Within optB88-vdW, Pd2Au2Sn (I4/mmm, no. 139) (at the lattice parameters of Pd2Au2Al) is found to have a theoretical VBM–CBM gap of 0.00 eV.